First-principles data

LaGaAs2 (Cmc21) was studied in DFT (r2SCAN), where its clamped-ion permittivity ε∞ computed with the r2SCAN functional equals 14.91.
CdTa2N4 (Fd-3m) was studied in DFT (r2SCAN), where its clamped-ion permittivity ε∞ computed with the r2SCAN functional equals 10.43.
K2MgSiTe4 (I-42m) was studied in DFT (r2SCAN), where its clamped-ion permittivity ε∞ computed with the r2SCAN functional equals 5.66.
AgCuIn2Te4 (I-42m) was studied in DFT (r2SCAN), where its clamped-ion permittivity ε∞ computed with the r2SCAN functional equals 11.69.